formula	symmetry	functional	result
Co2MnSc	Fm-3m, #225	r²SCAN, at 300 K with vibrations	r2SCAN volume at room temperature including vibrational effects 13.43 Å^3/atom
Y2ThSi12O4	R-3m	HSE06	theoretical minimum direct band gap 2.07 eV